DFT results

| Compound | Space group | Theory | Lattice constant a [Å] | Lattice constant c [Å] |
|---|---|---|---|---|
| tetragonal Si5C | P-4m2 | r2SCAN | 3.591 | 15.26 |